Simulation summary

Within r2SCAN, a Ga atom (neighbours O at 1.78, 1.82, 1.86 and 1.87 Å; nearest metal In at 3.04 Å) in amorphous In-Ga oxide (In:Ga = 1:2) (defect-free, quenched sample 8) (remark: not checked against measurements; a learned potential made the glass) is found to have an initial-state ΔBE(Ga 1s) vs. the Ga mean in the defect-free film of -0.45 eV.